Formula  Case  Theory  Remark  Result
amorphous In-Ga oxide (In:Ga = 2:1)  O atom (bonded to 2 In and 2 Ga; 2.17 Å from the defect) at an O vacancy (charge +2; the missing O was bonded to 1 In and 2 Ga; nearest metals Ga at 2.1 Å, Ga at 2.2 Å, In at 2.3 Å, Ga at 3.2 Å and In at 3.5 Å)  HSE06 on r2SCAN geometries  such values missed their lab check; a learned potential made the glass  ¹⁷O quadrupole coupling C_Q (eQV_zz/h) -2.42 MHz
amorphous oxide of In and Zn in the atomic ratio 1:5  O atom (bonded to 4 Zn; 2.84 Å from the defect) at an O vacancy holding one H (charge -1; as H on metal; the missing O was bonded to 4 Zn; nearest metals Zn at 1.7 Å, Zn at 1.8 Å, Zn at 1.9 Å, Zn at 2.1 Å and Zn at 3.2 Å)  r2SCAN meta-GGA  such values missed their lab check; a learned potential made the glass; it may ionize in a larger cell; metals trap two of the electrons, and in HSE06 such forms are almost never as stable as charge +1  ¹⁷O quadrupole coupling C_Q (eQV_zz/h) -3.12 MHz; asymmetry parameter η of the electric field gradient tensor 0.16
amorphous oxide of In and Zn in the atomic ratio 1:3  O atom (bonded to 4 Zn; 3.70 Å from the defect) at interstitial H (charge +1; as a hydroxyl; nearest metals Zn at 2.2 Å, Zn at 2.3 Å, Zn at 2.5 Å, Zn at 2.7 Å and Zn at 2.7 Å)  r2SCAN meta-GGA  such values missed their lab check; a learned potential made the glass  ¹⁷O quadrupole coupling C_Q (eQV_zz/h) -2.12 MHz; asymmetry parameter η of the electric field gradient tensor 0.15
amorphous In-Ga-Zn oxide (In:Ga:Zn = 1:4:1)  O atom (bonded to 2 In and 1 Ga at 1.84 to 2.33 Å), defect-free, quenched sample 5  r2SCAN with semicore states  such values missed their lab check; a learned potential made the glass  ¹⁷O quadrupole coupling C_Q (eQV_zz/h) 4.68 MHz
amorphous In-Ga-Zn oxide (In:Ga:Zn = 1:3:6)  O atom (bonded to 1 Ga and 3 Zn; 3.77 Å from the defect) at interstitial H (charge +1; as a hydroxyl; nearest metals Ga at 2.4 Å, Ga at 2.5 Å, Zn at 2.8 Å, In at 3.4 Å and Zn at 3.5 Å)  HSE06 on r2SCAN geometries  such values missed their lab check; a learned potential made the glass  ¹⁷O quadrupole coupling C_Q (eQV_zz/h) 2.84 MHz
amorphous InGaZnO_x (In/Ga/Zn molar ratio 3/2/1)  O atom (bonded to 3 In and 1 Ga; 3.55 Å from the defect) at interstitial H (charge -1; as a hydroxyl; nearest metals In at 2.6 Å, Zn at 2.6 Å, In at 2.7 Å, Ga at 2.8 Å and Ga at 3.0 Å)  LAK on r2SCAN geometries  such values missed their lab check; a learned potential made the glass; it may ionize in a larger cell; metals trap two of the electrons, and in HSE06 such forms are almost never as stable as charge +1  ¹⁷O quadrupole coupling C_Q (eQV_zz/h) -1.40 MHz
amorphous InGaZnO_x (In/Ga/Zn molar ratio 2/1/3)  O atom (bonded to 4 Zn; 3.19 Å from the defect) at an O vacancy holding one H (charge -1; as H on metal; the missing O was bonded to 1 In and 3 Zn; nearest metals Zn at 2.0 Å, Zn at 2.2 Å, In at 2.2 Å, Zn at 2.4 Å and Zn at 3.2 Å)  LAK on r2SCAN geometries  such values missed their lab check; a learned potential made the glass; it may ionize in a larger cell; metals trap two of the electrons, and in HSE06 such forms are almost never as stable as charge +1  ¹⁷O quadrupole coupling C_Q (eQV_zz/h) -1.71 MHz
amorphous Ga-Zn oxide (Ga:Zn = 5:1)  O atom (bonded to 2 Ga and 1 Zn; 3.80 Å from the defect) at an O vacancy with one H 2.4 Å away (charge -1; as H on metal; the missing O was bonded to 2 Ga and 1 Zn; the metals nearest to the vacant site are Ga at 1.5 Å, Zn at 1.7 Å, Ga at 2.1 Å, Ga at 2.6 Å and Ga at 2.9 Å)  LAK on r2SCAN geometries  such values missed their lab check; a learned potential made the glass; metals trap two of the electrons  ¹⁷O quadrupole coupling C_Q (eQV_zz/h) 4.75 MHz